crystal; space group; case; functional; remark; result
TiNiC; No. 189; -; DFT (r2SCAN); doubtful: the average over energy may be far from the value at the Fermi level itself, and can even change the other way; density of states within about 0.2 eV of the Fermi energy 0.356 states/eV per atom
ZnRuGa; No. 47; at the lattice parameters of MgRuGa; LAK; -; "density of states within about 0.2 eV of the Fermi energy 0.550 states/eV per atom; mean magnitude of the group velocity on the Fermi surface 5.241 10⁵ m/s"
Ni2Te; No. 63; -; HSE12; -; density of states within about 0.2 eV of the Fermi energy 0.394 states/eV per atom
Sc2SbSe; No. 166; -; DFT-LDA; -; "density of states within about 0.2 eV of the Fermi energy 0.475 states/eV per atom; mean magnitude of the group velocity on the Fermi surface 4.932 10⁵ m/s"
BaMgAlSn2; No. 119; sheared by +1.5% between the [001] and [100] axes; DFT (r2SCAN); -; "density of states within about 0.2 eV of the Fermi energy 0.386 states/eV per atom; E_strain 0.340 meV per atom; shear component of the stress tensor 0.254 GPa"
SrRu2GeAs; No. 107; (001)-plane biaxial strain: +2%; DFT (PBEsol); -; "density of states within about 0.2 eV of the Fermi energy 0.478 states/eV per atom; E_strain 10.69 meV per atom; average in-plane stress (σxx + σyy)/2 (tensile > 0) 4.586 GPa"
SnPtGe; No. 216; -; DFT (r2SCAN); -; "density of states within about 0.2 eV of the Fermi energy 0.353 states/eV per atom; mean magnitude of the group velocity on the Fermi surface 8.344 10⁵ m/s; VRH shear modulus G 18.72 GPa; VRH Young's modulus 53.31 GPa; elastic constant C11 149.4 GPa; elastic constant C12 100.2 GPa"
RbMoTeO6; No. 149; -1% uniaxial deformation along [0001]; DFT-LDA; -; density of states within about 0.2 eV of the Fermi energy 0.213 states/eV per atom
ZrNb3C2N2; No. 156; at the lattice parameters of TaNb3C2N2; DFT (PBEsol); -; density of states within about 0.2 eV of the Fermi energy 0.589 states/eV per atom
ZrCu2Ge; No. 194; -; hybrid DFT (HSE06); -; density of states within about 0.2 eV of the Fermi energy 0.098 states/eV per atom
Ge3C; No. 164; -; hybrid DFT (HSE06); -; "density of states within about 0.2 eV of the Fermi energy 0.110 states/eV per atom; VRH shear modulus G 67.13 GPa; VRH Young's modulus 164.4 GPa; elastic constant C11 176.0 GPa; elastic constant C12 56.53 GPa; elastic constant C13 42.12 GPa"
TiCu2Pt; No. 99; -; DFT (PBEsol); -; "density of states within about 0.2 eV of the Fermi energy 0.763 states/eV per atom; mean magnitude of the group velocity on the Fermi surface 3.320 10⁵ m/s; VRH shear modulus G 59.90 GPa; VRH Young's modulus 161.8 GPa; elastic constant C11 232.1 GPa; elastic constant C12 148.0 GPa"
BaIr; No. 166; -; DFT (r2SCAN); -; "density of states within about 0.2 eV of the Fermi energy 1.329 states/eV per atom; mean magnitude of the group velocity on the Fermi surface 2.866 10⁵ m/s; directionally averaged bare plasma frequency 3.024 eV; unscreened plasma energy in the basal plane 3.536 eV; product of resistivity and electron mean free path, averaged over directions 17.35 10⁻¹⁶ Ω m²; ρ0λ within the basal plane 12.20 10⁻¹⁶ Ω m²"
Cr2InB; No. 194; -; DFT (PBEsol); -; "density of states within about 0.2 eV of the Fermi energy 0.907 states/eV per atom; spin polarization near the Fermi level 5.96 %; VRH shear modulus G 103.3 GPa; VRH Young's modulus 256.3 GPa; elastic constant C11 287.6 GPa; elastic constant C12 87.49 GPa"
Rh2PtCu3; No. 38; sheared by +4.5% between the [100] and [010] axes; DFT (r2SCAN); -; "density of states within about 0.2 eV of the Fermi energy 1.076 states/eV per atom; E_strain 8.179 meV per atom; shear component of the stress tensor 4.520 GPa"
LaZrGe; No. 129; -; OFR2; -; density of states within about 0.2 eV of the Fermi energy 1.358 states/eV per atom
Si5C2Ge3; R3m; at 8 GPa; optPBE-vdW; -; density of states within about 0.2 eV of the Fermi energy 0.145 states/eV per atom
TaPtCu; No. 187; -; DFT (r2SCAN); -; "density of states within about 0.2 eV of the Fermi energy 0.552 states/eV per atom; mean magnitude of the group velocity on the Fermi surface 5.707 10⁵ m/s; directionally averaged bare plasma frequency 6.099 eV; unscreened plasma energy in the basal plane 5.429 eV; ωp ∥ c 7.255 eV; product of resistivity and electron mean free path, averaged over directions 8.697 10⁻¹⁶ Ω m²"
Pd2AgZn; Fm-3m; at 12 GPa; DFT (PBEsol); -; "density of states within about 0.2 eV of the Fermi energy 0.174 states/eV per atom; mean magnitude of the group velocity on the Fermi surface 10.08 10⁵ m/s"
RuCuP; F-43m; -; SCAN; -; "density of states within about 0.2 eV of the Fermi energy 0.459 states/eV per atom; mean magnitude of the group velocity on the Fermi surface 6.519 10⁵ m/s"
VW2CN2; Amm2; -; BLYP; -; density of states within about 0.2 eV of the Fermi energy 0.358 states/eV per atom
Au5Sn; No. 12; -; hybrid DFT (HSE06); -; density of states within about 0.2 eV of the Fermi energy 0.225 states/eV per atom
Mn2AlPb; No. 107; -; OFR2; -; "density of states within about 0.2 eV of the Fermi energy 0.763 states/eV per atom; mean magnitude of the group velocity on the Fermi surface 1.811 10⁵ m/s"
CaMg2Ag4; No. 139; -; DFT-LDA; doubtful; density of states within about 0.2 eV of the Fermi energy 0.335 states/eV per atom
LaRu2Ga2; No. 139; -; hybrid DFT (HSE06); -; "density of states within about 0.2 eV of the Fermi energy 0.364 states/eV per atom; VRH shear modulus G 29.60 GPa; VRH Young's modulus 80.67 GPa; elastic constant C11 154.6 GPa; elastic constant C12 124.1 GPa; elastic constant C13 46.00 GPa"
CdSn3O4; No. 38; -; PBEsol+D3(BJ); -; density of states within about 0.2 eV of the Fermi energy 0.078 states/eV per atom
AlB2-type ScZn2; -; (0001)-plane biaxial strain: -2%; rSCAN; -; "density of states within about 0.2 eV of the Fermi energy 0.549 states/eV per atom; mean magnitude of the group velocity on the Fermi surface 5.521 10⁵ m/s"
FeB4; No. 71; -; DFT (r2SCAN); -; density of states within about 0.2 eV of the Fermi energy 0.183 states/eV per atom
NdRuAsO; P4/nmm; -; DFT (PBEsol); -; "density of states within about 0.2 eV of the Fermi energy 1.703 states/eV per atom; spin polarization near the Fermi level 85.54 %; highest spin moment of any atom 2.896 μ_B"
ZrCuGeSi; P4/nmm; -; MS-B86bl; -; density of states within about 0.2 eV of the Fermi energy 0.405 states/eV per atom
LuOsH6; No. 166; -; SCAN+rVV10; -; "density of states within about 0.2 eV of the Fermi energy 0.149 states/eV per atom; spin polarization near the Fermi level -68.33 %; highest spin moment of any atom 0.787 μ_B"
Ir2TiAl4; No. 166; -; HSEsol; -; density of states within about 0.2 eV of the Fermi energy 0.229 states/eV per atom